Simulation summary

According to PBEsol, Cd5HgSe6 (P3m1) has a heat of formation of -0.51 eV/atom.

According to MACE-MPA-0+D3(BJ) (machine-learned potential), Cd5OSe4 (I-4m2) has a heat of formation of -0.66 eV/atom.

At the MACE-MPA-0 (machine-learned potential) level, CrIr2 (C2/m) shows a heat of formation of -0.14 eV/atom.

At the r2SCAN level, Fe2Co2NiPt3 (Fmmm) shows a heat of formation of -0.25 eV/atom.

According to PET-MAD-S 1.6 (machine-learned potential), CsTlGeCl5Br (Imm2) has a heat of formation of -1.36 eV/atom.

According to TM, Rb2Li2SnO4 (C2/m) has a heat of formation of -1.80 eV/atom.

According to SCAN+rVV10, ZnGa2Se4 (P-42m) has a heat of formation of -0.68 eV/atom.

According to N12, Al4AsBi3 (Pmm2) has a heat of formation of 0.15 eV/atom.

At the PBEsol level, SrAgO2 (P4/mmm) shows a heat of formation of -1.58 eV/atom.

According to WC, PbMg3Zn2Se6 (Cm) (remark: doubtful: it includes the strain energy of another functional's geometry) has a heat of formation of -0.86 eV/atom.

At the HSE06 level, Ti5Cr (Cmmm) shows a heat of formation of 0.19 eV/atom.

According to r2SCAN, In3AlP3Sb (Cm) has a heat of formation of -0.36 eV/atom.

According to TM, CaRu2Al3 (P4/mmm) has a heat of formation of -0.46 eV/atom.

At the SevenNet-l3i5 (machine-learned potential) level, NiPtCuAl (Pmmm) shows a heat of formation of -0.56 eV/atom.

According to r2SCAN, Ti2MoCr (Fm-3m) (remark: not the ground state) has a heat of formation of -0.02 eV/atom.

According to r2SCAN, SrBeAsH (P3m1) has a heat of formation of -0.86 eV/atom.

At the r2SCAN level, Sn4SSe3 (Pmmm) shows a heat of formation of -0.40 eV/atom.

According to PBEsol, MgLaSn (P4/nmm) has a heat of formation of -0.61 eV/atom.

According to r2SCAN, In2Ga3N5 (Imm2) has a heat of formation of -0.38 eV/atom.

At the PBEsol level, TiZrNi (I4mm) shows a heat of formation of -0.28 eV/atom.

According to optB88-vdW, Ti3GaB (Cmcm) (remark: doubtful: it includes the strain energy of another functional's geometry) has a heat of formation of -0.45 eV/atom.

According to PBEsol, BaHfN2 (P4/nmm) has a heat of formation of -1.48 eV/atom.

At the r2SCAN level, In3SbSeS (Cmcm) shows a heat of formation of -0.43 eV/atom.

According to PET-OMat-S (machine-learned potential), Al4GaNPAs3 (Cm) has a heat of formation of -0.48 eV/atom.

At the PET-OMAD-S (machine-learned potential) level, TiOsIrIn (F-43m) shows a heat of formation of -0.32 eV/atom.

At the r2SCAN level, SrSnSeO6 (P312) shows a heat of formation of -1.69 eV/atom.

According to r2SCAN, Sc2GeSe4 (Fd-3m) has a heat of formation of -1.41 eV/atom.

At the r2SCAN level, La3Rh2In3 (P-62m) shows a heat of formation of -0.72 eV/atom.

At the r2SCAN level, VGeS4 (I41md) shows a heat of formation of -0.49 eV/atom.

At the HSE06 level, AlSi5Mo2Ru4 (I4/mmm) shows a heat of formation of -0.60 eV/atom.

At the PBEsol level, ZrSn5O3 (P31m) shows a heat of formation of -1.00 eV/atom.

At the PET-OMAD-S (machine-learned potential) level, AlIn2N3 (Imm2) shows a heat of formation of -0.47 eV/atom.